{"formula": "4H-SiC", "sg": "P63mc", "case": "(11-20) surface", "lab value": "SiC (phase not stated): mean surface energy 2.8 J/m² (ceramic)", "xc": "r²SCAN", "E_surf [J/m^2]": 3.04}
{"formula": "FeCo2Ni", "sg": "P4/mmm", "case": "(001) surface plane", "xc": "r²SCAN", "E_surf [J/m^2]": 2.57}